First-principles data

crystal; functional; remark; closest Ru separation at the energetically most favourable adsorption site [Å]; height h at the preferred adsorption site, above the top atom of the clean surface [Å]; Bader charge at the preferred adsorption site [e]; size of the adatom's Hirshfeld spin moment at its lowest-energy binding site [μ_B]
single molybdenum adatom on Ru(0001) whose surface layer is a quarter Ni; r2SCAN+rVV10; the added element's arrangement is assumed; 2.33; 1.67; 0.50; 0.00